Computed values

Formula & Space group & Method & Volume [Å³ per atom] \\
\hline
Ga$_4$AsPN$_2$ & P$\bar{4}$2m & GGA-PBEsol & 15.9 \\